Ta3Co5 (Cmmm), -3.6% strain along the [010] axis, no transverse cell relaxation; PBEsol; D(E) averaged from about 0.2 eV below to about 0.2 eV above EF: 0.907 states/eV per atom; strain energy: 19.83 meV atom⁻¹; longitudinal stress in uniaxial tension (+) or compression (−): -14.08 GPa
Cu3SbTe4 (I-42m), +3% biaxial strain in the (001) plane, other dimensions held; r2SCAN; D(E) averaged from about 0.2 eV below to about 0.2 eV above EF: 0.348 states/eV per atom; strain energy: 16.64 meV atom⁻¹; average of the two in-plane principal stresses (tension taken as positive): 3.050 GPa
CoNi4Al5 (P3m1), under 2 GPa pressure; AM05; D(E) averaged from about 0.2 eV below to about 0.2 eV above EF: 0.714 states/eV per atom; spin polarization near EF: -22.95 %; largest on-site spin moment: 1.095 μB
Pd4CuAu (C2/m); r2SCAN; D(E) averaged from about 0.2 eV below to about 0.2 eV above EF: 1.250 states/eV per atom
Mn2Co3Au3 (Pmmm), lattice fixed to that of Mn2Pd3Au3; r2SCAN; D(E) averaged from about 0.2 eV below to about 0.2 eV above EF: 0.528 states/eV per atom; spin polarization near EF: -51.89 %; largest on-site spin moment: 4.091 μB
1T-PdSe2 (P-3m1); HSE06; D(E) averaged from about 0.2 eV below to about 0.2 eV above EF: 0.294 states/eV per atom; Fermi velocity averaged over the Fermi surface: 4.923 10⁵ m/s
MnB4 (Immm); r2SCAN; D(E) averaged from about 0.2 eV below to about 0.2 eV above EF: 0.099 states/eV per atom; spin polarization near EF: -21.29 %; largest on-site spin moment: 0.716 μB
AuNiSn (P-62m), +1.6% biaxial strain in the (11-20) plane; LDA; D(E) averaged from about 0.2 eV below to about 0.2 eV above EF: 0.585 states/eV per atom
W3CrB4 (Imm2); PBEsol; D(E) averaged from about 0.2 eV below to about 0.2 eV above EF: 0.437 states/eV per atom
AsP (C2/m), at 0.5 GPa; mBEEF (remark: doubtful: it relaxed to a cell whose proportions differ from the given one's by over 8%); D(E) averaged from about 0.2 eV below to about 0.2 eV above EF: 0.152 states/eV per atom; Fermi velocity averaged over the Fermi surface: 9.743 10⁵ m/s
Hf3Ir (Pm-3n); r2SCAN; D(E) averaged from about 0.2 eV below to about 0.2 eV above EF: 1.100 states/eV per atom
U2N2Te (I4/mmm), [100]–[001] shear strain: +1.8%; PBEsol+SOC; D(E) averaged from about 0.2 eV below to about 0.2 eV above EF: 1.556 states/eV per atom; largest on-site spin moment: 1.573 μB; largest magnitude of the atomic orbital moment μL: 1.746 μB
PdGe (Cmcm), lattice fixed to that of PdSb; LAK; D(E) averaged from about 0.2 eV below to about 0.2 eV above EF: 0.724 states/eV per atom; Fermi velocity averaged over the Fermi surface: 5.696 10⁵ m/s
IrNiSi (P4/nmm), under 1.5 GPa pressure; PBEsol; D(E) averaged from about 0.2 eV below to about 0.2 eV above EF: 0.775 states/eV per atom
CoIr2Si4 (C2/m), on the lattice of CoIr2Ge4; r2SCAN; D(E) averaged from about 0.2 eV below to about 0.2 eV above EF: 0.293 states/eV per atom; spin polarization near EF: -3.83 %; largest on-site spin moment: 0.707 μB
ordered CGe0.5Si0.5 (R3m), under 4 GPa pressure; GFN1-xTB (tight binding); D(E) averaged from about 0.2 eV below to about 0.2 eV above EF: 0.310 states/eV per atom
AlB2 (P6/mmm), lattice fixed to that of MgB2; PBEsol+SOC; D(E) averaged from about 0.2 eV below to about 0.2 eV above EF: 0.143 states/eV per atom
Mo8Ni (I4/mmm); HSE06; D(E) averaged from about 0.2 eV below to about 0.2 eV above EF: 0.609 states/eV per atom
ordered Ta0.5Nb0.5Co3 (Pmm2); r2SCAN; D(E) averaged from about 0.2 eV below to about 0.2 eV above EF: 0.711 states/eV per atom; spin polarization near EF: -49.66 %; Voigt–Reuss–Hill shear modulus: 85.62 GPa; E_VRH: 225.7 GPa; largest on-site spin moment: 1.516 μB; Poisson's ratio from the Hill-averaged bulk and shear moduli: 0.318
Sr2Fe4GeP3 (Amm2), +2.25% shear strain between [100] and [010]; PBEsol; D(E) averaged from about 0.2 eV below to about 0.2 eV above EF: 0.533 states/eV per atom; strain energy: 2.088 meV atom⁻¹; shear stress: 1.854 GPa
Mo4AgGeC2 (P-6m2); rev-vdW-DF2; D(E) averaged from about 0.2 eV below to about 0.2 eV above EF: 0.570 states/eV per atom
Pt2Se3 (R-3m), biaxial ε∥ = -3%, (0001) plane; rev-vdW-DF2; D(E) averaged from about 0.2 eV below to about 0.2 eV above EF: 0.285 states/eV per atom; strain energy: 20.54 meV atom⁻¹; average of the two in-plane principal stresses (tension taken as positive): -5.313 GPa
Pb2Ge3C (Cm), at 4 GPa; r2SCAN; D(E) averaged from about 0.2 eV below to about 0.2 eV above EF: 0.102 states/eV per atom
TaAlGe (I4mm); SCAN; D(E) averaged from about 0.2 eV below to about 0.2 eV above EF: 0.762 states/eV per atom; Fermi velocity averaged over the Fermi surface: 3.866 10⁵ m/s